Calculated properties

PBE gives TaNb2AsO10 (space group Amm2, no. 38) (remark: doubtful) an orientationally averaged effective hole mass (harmonic average) of 2.374 m₀.
WC gives Ga2AlN3 (space group P3m1, no. 156) (+2.25% shear strain between [1-100] and [0001]) an orientationally averaged effective hole mass (harmonic average) of 0.447 m₀.
PBE+D3(BJ) predicts that ordered In0.25Ga0.75Se0.75S0.25 (space group P3m1, no. 156) (at 4 GPa) has an orientationally averaged effective hole mass (harmonic average) of 0.256 m₀.
r²SCAN gives Mg2TiGeO6 (space group R3, no. 146) (on the lattice of Mg2SnGeO6) (remark: doubtful) an orientationally averaged effective hole mass (harmonic average) of 4.396 m₀.
PBEsol gives Ga6AlP2As5 (space group R3m, no. 160) (+1% uniaxial strain along [0001]) an orientationally averaged effective hole mass (harmonic average) of 0.132 m₀, an E(ε) − E(0) of 0.859 meV per atom and a σ (uniaxial, tension positive) of 1.363 GPa.
PBE+D3(BJ) gives WSSe (space group P-3m1, no. 164) an orientationally averaged effective hole mass (harmonic average) of 0.754 m₀.
PBEsol gives CaLa2TiO6 (space group P2_1/c, no. 14) (remark: doubtful) an orientationally averaged effective hole mass (harmonic average) of 3.158 m₀.
PBEsol gives In5Al2PAs6 (space group Imm2, no. 44) (-1.5% biaxial strain in the (001) plane) (remark: doubtful: the gap is so narrow that the bands may be inverted) an orientationally averaged effective hole mass (harmonic average) of 0.060 m₀.